compound & space group & system & method & remark & result \\
\hline
Sc$_{4}$AsS$_{3}$ & I4/mmm & (100) facet & r2SCAN meta-GGA & - & r2SCAN molecular adsorption energy of H$_{2}$ -0.17 eV \\
Zn17CoW18N36 & P-3m1 & - & r2SCAN meta-GGA & the magnetic order is undecided & net magnetization 0.00 μB per atom \\
ThIr$_{3}$ & R$\bar{3}$m & (01$\bar{1}$5) facet & r2SCAN meta-GGA & - & E$_{vac}$ − E$_{F}$ 3.95 eV \\
Dy$_{3}$CrO$_{6}$ & R$\bar{3}$ & (21$\bar{3}$4) facet & band alignment (HSE06, as a correction to r²SCAN) & 4f levels left out & barrier height for electron injection from GaAs (HSE06) 3.36 eV; HSE06 VBO for holes coming from GaAs 0.09 eV; HSE06 limiting barrier height from GaAs at the most stable surface 0.09 eV \\
SrAgBi & P6$_{3}$/mmc & - & r2SCAN meta-GGA & - & r²SCAN adsorption energy of OOH 2.00 eV \\
MgP$_{2}$ & Pna2$_{1}$ & - & HSEsol & - & formation energy from the elements -0.44 eV/atom \\
TiW$_{2}$Re & Immm & (112) facet & r2SCAN meta-GGA & - & r2SCAN molecular adsorption energy of CO -2.49 eV \\
La$_{3}$Sb$_{2}$S & P$\bar{3}$m1 & - & r²SCAN+rVV10 & - & formation energy from the elements -1.80 eV/atom \\
CuMg$_{2}$AlS$_{4}$ & I$\bar{4}$2m & - & HSE06 hybrid DFT & - & theoretical electronic band gap 3.47 eV \\
Sr2MgWO6 & I4/m & - & r2SCAN meta-GGA & - & hydrogenic donor binding energy 107.4 meV; donor Bohr radius 3.4 Å; static relative permittivity ε$_{r}$ screening a point charge 20.7 \\
Nd$_{3}$Ag$_{4}$Sn$_{4}$ & Immm & - & r2SCAN meta-GGA & - & incompressibility 78 GPa \\
Ni$_{16}$Ti$_{7}$SbO$_{32}$ & P$\bar{4}$3m & - & HSE06 hybrid DFT & the magnetic order is undecided & net magnetization 0.55 μB per atom \\
CaMg8Hg8Zn15Se32 & P-4 & - & HSEsol & - & theoretical electronic band gap E$_{g}$ with SOC included 1.80 eV; calculated density 5.55 g cm⁻³; signed distance to the hull of all other phases (positive above) 36 meV/atom \\
Co$_{3}$Pb$_{5}$Ge & C2/m & (010) facet & r2SCAN meta-GGA & - & specific surface energy 0.64 J/m2 \\
ZrRhSi & Pnma & (112) facet & r2SCAN meta-GGA & - & specific surface energy 2.08 J/m2 \\
beta-elemental tantalum & P4$_{2}$/mnm & isolated Rh solute atom & r2SCAN meta-GGA & - & E$_{sol}$(Rh_Ta) -1.42 eV; ΔH$_{sol}$(Rh on Ta site) at saturation 0.01 eV; relaxation volume of Rh on the Ta site -5.9 Å^3 \\